Calculated properties

Within r2SCAN, SnSi2Ge3 (Cm) (-2% biaxial strain in the (001) plane) is found to have an E(ε) − E(0) of 9.315 meV atom⁻¹ and an avg. in-plane stress (+ = tension) of -3.250 GPa.
HfRhCuSi₂ (I-4m2) was studied in AM05, where its formation energy equals -0.75 eV atom⁻¹.
Within PBEsol, Rb2PdH6 (Fm-3m) is found to have a formation energy of -0.28 eV atom⁻¹.
YAlO₃ (Imma) (-1% uniaxial strain along [100]) was studied in r2SCAN, where its unit cell dimension a equals 5.151 Å, its lattice parameter b equals 7.437 Å, its lattice parameter c equals 5.251 Å, its ρ equals 5.412 g cm⁻³, its average nearest-neighbor distance ⟨dNN⟩ equals 1.953 Å and its minimum first-shell distance around Y equals 2.230 Å. When YAlO3 (orthorhombic, Pnma) is measured, the density is 5.35 g/cm³ (single crystal, undoped).